Simulation summary

Co2AlPb2 in P-3m1 was studied in MS0, where its formation energy equals 0.2 eV/atom.